Simulation summary

At the PBEsol at r²SCAN's lattice level, the H_i–V_O pair in ordered Hf0.5Zr0.5O2 in Pc (polar ortho. phase, Hf and Zr (001) planes stacked alternately, O site of coordination number 3, net charge +1, C1 defect symmetry) (remark: the H fills the vacancy; the structure may be metastable in r2SCAN) shows a length of the shortest H–Hf bond at the defect center of 2.116 Å.
At the PBEsol at r²SCAN's lattice level, the H_i–V_O pair in polar orthorhombic HfO2 in Pca21 (net charge +1, oxygen site of coordination number 3, defect symmetry C1) (remark: the H fills the vacancy) shows a length of the shortest H–Hf bond at the defect center of 2.113 Å.
At the r2SCAN meta-GGA level, the H_i–Hf_Al pair in α-Al2O3 (charge state 0, C3 symmetry) shows a H–Hf bond length at the defect of 1.725 Å and a net integrated spin magnetization of 0 μ_B.